## NbB2 (P6/mmm), Sn on Nb's site
r²SCAN results
Bader charge of Sn: 1.31 e
magnetic moment of Sn: 0 μB
relaxation volume: 5.3 Å³
shortest Sn-B distance: 2.49 Å
shortest Sn-Nb distance: 3.11 Å

## Ba-doped antipolar orthorhombic Pbca Hf0.5Zr0.5O2 with 3.12% Ba on the cation sites and 1.56% charge-compensating O vacancies on the O sites, in-plane lattice fixed to the polar phase's (111) plane at +1% biaxial strain, most stable orientation of this phase, one Zr16Hf15BaO63 special quasirandom structure
r2SCAN+rVV10 results
mean Bader charge of Ba: 1.54 e
mean Bader charge of Hf: 2.73 e
mean Bader charge of Zr: 2.69 e
mean Bader charge of O: -1.36 e

## clean Ru(0001) surface, band of the antisymmetric Ti-Cl stretch of Cl bonded to Ru and Ti (one mode per cell) at the reacting site after the step TiCl3* → TiCl2* + Cl* (earlier: TiCl4 dissociates at its bond to Cl), A_cell = 1.0 nm²
r2SCAN+rVV10 results
remark: the product may have lower forms
mean length of the stretching bonds: 2.329 Å
Cartesian force constant between the bond's two atoms (along the bond): 7.3 eV/Å²

## amorphous In-Ga-Zn oxide (In:Ga:Zn = 1:4:1), In atom (bonded to 5 O at 2.01 to 2.19 Å), defect-free, quenched sample 3
LAK on r2SCAN geometries results
remark: such values missed their lab check, which had only other elements; a learned potential made the glass
quadrupole coupling C_Q of ¹¹⁵In: 280 MHz